Crystal, System, Theory, Remark, Calculated change in the band gap on doping (between the host-like band edges) [eV]
Zn2SnO4 (P4122) with 12.5% Ce substitution for Zn (3.1×10²¹ cm⁻³), "periodically repeated neutral dopants, site with 4 O neighbors, r2SCAN lattice constants of the pristine host, no SOC", HSE06 on r²SCAN geometries, this method missed its lab check, -0.088
"1.56 at.% Zn-substituted Si (Fd-3m, impurity density 7.7×10²⁰ cm⁻³)", "neutral dopants arranged periodically, fixed undoped r2SCAN cell, without spin-orbit interaction", r²SCAN, the same calculation in HSE06 missed its lab check, -0.220